Calculated properties

As2 Ge1 Mg1 [I-42d], Zn_Mg defect, 1 in 8 | r2SCAN+rVV10+SOC (remark: doubtful: it includes the strain energy of another functional's geometry) | substitution energy: 0.71 eV
CaLa2Bi9 [P4/mmm] | r2SCAN | unit-cell parameter a: 4.870 Å | lattice constant c: 15.81 Å
H2 S1 Se1 Y2(11-20) slab [P-3m1], 9.4 Å film | HISS | ionisation energy: 5.75 eV
Ag1 Cl6 Cs1 Sn1(11-20) slab [P312], 13.6 Å film | LDA | ionisation energy: 6.60 eV